Calculated properties

- gas-phase reaction Pd(PF3)4 → Pd(PF3)3 + PF3: r2SCAN-D4//PBE0-D3(BJ) (remark: not checked against measurements) bond dissociation enthalpy at 298 K 97.1 kJ/mol
- gaseous [VMe4]2: ωB97M-V//PBE0-D3(BJ) (remark: spin-contaminated; a ground state's spin is unsure) energy of the triplet relative to the singlet 0.0 kJ/mol
- Al-doped Mo(100) (one substitutional dopant, site 3.0 Å below the surface): RPBE on rescaled rev-vdW-DF2 geometries (remark: the same calculation in rev-vdW-DF2 missed its lab check on pure metals) substitution energy (Al taken from solid Al, Mo returned to solid Mo) -0.67 eV, segregation energy (from the like site 4.6 Å deep, negative if this site is favored) -0.54 eV
- gas-phase dissociative electron attachment e⁻ + AsH2Ph → AsH2⁻ + Ph: ωB97M-V//ωB97X-D3(BJ) (remark: not checked against measurements) thermochemical threshold energy at 0 K 1.92 eV